Calculated properties

orthorhombic PtCuPO2 (space group Cmc2_1) by r2SCAN => bulk modulus B_0 128 GPa
cubic Laves phase ZrCo2 by EAM (force field) => bulk modulus B_0 162 GPa [experiment: bulk modulus = 153 GPa]
tetragonal magnesium telluride (space group I4/m) by r2SCAN => bulk modulus B_0 35 GPa
tetragonal BaAgSeF (space group P4/nmm) by LDA => bulk modulus B_0 72 GPa